Q: What does PBEsol give for Ba1 Hf1 Se4 Sr1 (space group Pm)?
A: The effective mass of electrons is 0.60 m_0.

Task: estimate the PBEsol result for Cs2 F12 Ge1 K2 Sn1 (space group C2).
Answer: effective mass of electrons 0.85 m_0

Task: estimate the rVV10 result for a 2D form of ordered W0.2Mo0.8Se2 (space group Cm) (2 layers) (remark: doubtful).
Answer: effective mass of electrons 0.91 m_0

Q: What does HSE06+D3(BJ) give for a 2D form of Se1 Te2 (space group R3m) (1 layer)?
A: The effective mass of electrons is 0.11 m_0.

Task: estimate the PBEsol result for Cd1 Pb2 S3 (space group Cmcm).
Answer: effective mass of electrons 0.69 m_0

Q: What does mBEEF give for Hf2SnGeO8 (space group I-4m2)?
A: The effective mass of electrons is 0.46 m_0.

Q: What does MS0 give for Ba4 Li6 N8 Nb1 Ta1 (space group C2) (remark: doubtful)?
A: The effective mass of electrons is 0.99 m_0.

Task: estimate the r2SCAN result for Cd2 Mg1 O6 Zn3 (space group P31m).
Answer: effective mass of electrons 0.19 m_0

Q: What does r2SCAN give for Br1 Te2 Th1 Tl1 (space group P2_1/m)?
A: The effective mass of electrons is 1.07 m_0.

Task: estimate the r2SCAN+D4 result for a 2D form of Cu1 O4 S1 (space group P2_1/m) (3 layers) (remark: not the ground state; doubtful).
Answer: effective mass of electrons 3.63 m_0

Task: estimate the r2SCAN result for Ba1 Ca1 O6 Zn4 (space group C2/m).
Answer: effective mass of electrons 0.31 m_0

Task: estimate the HISS+SOC result for a 2D form of Br1 H1 I1 Y1 (space group P-3m1) (2 layers).
Answer: effective mass of electrons 1.23 m_0

Q: What does HSE06 give for Ge1 Se1 Sn1 Te1 (space group R3m)?
A: The effective mass of electrons is 0.25 m_0.

Q: What does r2SCAN+D3(BJ) give for a sheet of W3Mo2S5Se5 (space group Cm) (1 layer)?
A: The effective mass of electrons is 0.41 m_0.

Q: What does r2SCAN give for Al1 Ga1 In8 P6 Sb4 (space group C2)?
A: The effective mass of electrons is 0.05 m_0.

Q: What does TASK give for Cs1 Te1 Tl1 (space group P3m1) (remark: doubtful)?
A: The effective mass of electrons is 1.02 m_0.